Simulation summary

At the DFT (LDA) level, IrPt4Al5 in P4/mmm shows a volume per atom of 13.9 Å^3/atom. According to TM, tetragonal MoPt4 in I4/mmm has a DOS within ~0.2 eV of E_F of 0.999 states/eV per atom. At the DFT (r2SCAN) level, rhombohedral lutetium(III) selenide in R-3 shows an E_f of -2.08 eV/atom. At the DFT (r2SCAN) level, orthorhombic CrRuP in Pnma (at 5 GPa) shows a longest P–neighbour distance in the first coordination sphere of 2.645 Å and a relative volume change of -2.508 %. According to DFT (PBEsol), rhombohedral AuAlSe2 in R-3m has a calculated minimum direct band gap of 1.537 eV. According to DFT (PBEsol), tetragonal ordered KBr0.5I0.5 in P4/mmm has a Debye temperature from elastic wave velocities of 149.0 K. At the DFT (PBEsol) level, cubic Pu4BiAs3 in Pm-3m shows an electron spin polarization in an energy window around E_F of 98.84 %, a VRH shear modulus G of 42.15 GPa, an E_VRH of 106.4 GPa, a C11 of 206.7 GPa, a C12 of 8.75 GPa and a C44 of 21.78 GPa. According to PET-MAD-S 1.6 (machine-learned potential), NbRuAl in Amm2 has a volume per atom of 15.5 Å^3/atom. At the DFT (r2SCAN) level, cubic Sr2LuFeO6 in Fm-3m (+2% (001) biaxial strain) (remark: not the ground state) shows a volume per atom of 13.1 Å^3/atom. At the PET-OMat-S (machine-learned potential) level, trigonal SrZnBiH in P3m1 shows a bulk modulus of 39 GPa. According to DFT (r2SCAN), rhombohedral CsRb2Ag3BiSb in R3m has a C33 of 31.84 GPa, a C44 of 11.79 GPa, an isotropic Poisson ratio (VRH) of 0.286, a polycrystalline P-wave velocity of 2.335 km s⁻¹, a polycrystalline transverse sound velocity of 1.277 km s⁻¹ and a Debye temperature from elastic wave velocities of 129.0 K. At the hybrid DFT (HSE06) level, orthorhombic CaB2Se4 in Cccm (remark: doubtful) shows a m_h* (harmonic average over directions) of 0.509 m_e.